Calculations on the reaction Ru(cymene)(chd)* → Ru(cyclo[CH2CHCHCHCHCH])(cymene)* + H* on Ru(0001) precovered with 5.7 CO per nm² (1.59 nm² cell, chd: 1,3-cyclohexadiene, cymene: p-cymene) with harmonic transition-state theory on rev-vdW-DF2 (remark: this method missed its lab check on clean surfaces' barriers; any barrier to entering the layer is left out; may be too fast, as any rise to the separated fragments isn't counted) yield a log₁₀ of the reaction probability per gas-surface collision at 300 °C, without blocking by the layer of 0.0. Calculations on the reaction Al-O + HCl → Al-Cl + H-O of one molecule with one Al-O bond in amorphous Al2SiO5 (at one 1.92 Å bond picked for a low transition state, with the attacked Al bonded to 5 O, and the leaving O to 3 Al at angles of 124° and 127° to the bond, in the product) with r2SCAN+rVV10 (remark: a learned potential made the glass) yield an interatomic distance from the attacked Al center to the leaving-group O of 2.86 angstrom, a distance of the molecule's chlorine atom from the attacked aluminum atom of 2.23 angstrom, a d(Cl_molecule–H_transferred) of 1.92 angstrom and a d(O_leaving–H_transferred) of 1.00 angstrom. Calculations on the Sr_Zr-Nb_Zr complex in monoclinic zirconia (charge -2, spin 1/2, about C1 symmetry, nucleus: Nb with 7 O at 1.94 to 2.29 Å, part of the defect and with the most spin) with PBEsol on HSE06 geometries (remark: not checked against measurements) yield a ⁹³Nb NQCC of -96.1 MHz. With PBEsol on HSE06 geometries, we obtain for an N vacancy (charge +1; 4.0 Å into the amorphous Si3N4 from the interface at the N face (000-1) of Al0.25Ga0.75N; nearest its centre are Si at 1.3 Å, N at 2.1 Å and Si at 2.2 Å) in a stack of slab of Al0.25Ga0.75N with Si3N4-covered polar faces (remark: atoms' shifts narrowly missed their lab check; one small model of the interface) a defect-induced initial-state N 1s CLS of a single atom at 2.7 Å from the centre of the defect of 0.64 eV, a defect-induced initial-state N 1s CLS of a single atom at 2.8 Å from the centre of the defect of 0.59 eV, a defect-induced N 1s core-level binding energy shift (initial-state approximation, mean of 2 atoms at 3.0 Å from the defect centre, lower-valued of 2 groups there) of 0.39 eV, a defect-induced N 1s core-level binding energy shift (initial-state approximation, single atom at 3.0 Å from the defect centre, higher-valued of 2 groups there) of 0.49 eV, a defect-induced initial-state Si 2p CLS of a single atom at 3.0 Å from the centre of the defect of 0.80 eV and a defect-induced initial-state Si 2p CLS of a single atom at 3.1 Å from the centre of the defect of 0.40 eV.